DFT results

| formula | symmetry | system | functional | remark | result |
|---|---|---|---|---|---|
| Al5GeP4(211) slab | I-4 | - | PBEsol | - | specific surface energy 0.86 J/m² |
| CoLi5N3 | C222_1 | - | r2SCAN | - | computed energy band gap 0.71 eV |
| NiAs-type MgTe | - | - | r2SCAN+rVV10 | - | hydrogenic donor ionization energy E_D 15.0 meV; effective Bohr radius of a hydrogenic donor 27.3 Å; static dielectric constant for point-charge screening 17.5 |
| K2Ge2O5 | P21/c | - | derived from HSE06, and from the study of self-trapping (r2SCAN, with the carrier's self-interaction removed), with any spin-orbit correction | - | computed conduction band minimum relative to the small hole polaron level, with any spin-orbit correction to E_g 2.71 eV |
| Ba2Sc2(B2O5)(BO3)2 | P-1 | - | HSE06 | - | computed minimum direct band gap 6.31 eV |
| InLiI2(111) slab | I-42d | - | r2SCAN+rVV10 | perhaps lowered by a distortion | specific surface energy 0.19 J/m² |
| Co2FeSi | Fm-3m | (211) surface | r2SCAN | - | specific surface energy 2.66 J/m² |
| Hf2Ge8TaMoF32 | P-1 | - | HSE06 | - | computed energy band gap 3.63 eV |
| WHgO4 | Pca2_1 | - | r2SCAN+rVV10 | - | net magnetization 0.00 μB/atom |
| PtAs2 | Pa-3 | temperature: 300, doping: 20 | a constant relaxation time in r2SCAN with spin-orbit coupling | - | n-type Seebeck coefficient S (CRTA, n = 10²⁰ cm⁻³, T = 300 K) -59 μV K⁻¹; p-type Seebeck coefficient S (CRTA, p = 10²⁰ cm⁻³, T = 300 K) 146 μV K⁻¹ |
| FeCo8 | I4/mmm | - | r2SCAN | - | formation energy per atom -0.01 eV/atom |
| Sn2HfMg2Se8 | P4_3 | Cu at an interstitial site (Cu_i) | r2SCAN+rVV10 | may include the filling of a band | E_b of one added Cu atom 0.11 eV |
| Cu4AgO5 | I4/m | - | r2SCAN+rVV10 | - | computed minimum direct band gap 0.20 eV |
| Gd2Ba2O5 | P4mm | - | r2SCAN+rVV10 | - | formation energy per atom -3.27 eV/atom |
| Sr5Li10Ge4SiO20 | C2 | - | HSE06 | - | computed minimum direct band gap 5.89 eV |
| PaLiO3 | I4_1/amd | - | r2SCAN+rVV10 | - | net magnetization 0.00 μB/atom |